{"formula": "ScCu₂Al₂", "sg": "No. 139", "xc": "DFT (r2SCAN)", "formation energy per atom [eV per atom]": -0.34}
{"formula": "SrRu(PO₄)₂", "sg": "No. 12", "xc": "DFT (r2SCAN)", "formation energy per atom [eV per atom]": -2.35}
{"formula": "Cu₃PdO₆", "sg": "No. 10", "xc": "DFT (r2SCAN)", "formation energy per atom [eV per atom]": -0.56}
{"formula": "Ba2PdTeO6", "sg": "C2/m", "xc": "DFT (r2SCAN)", "formation energy per atom [eV per atom]": -1.89}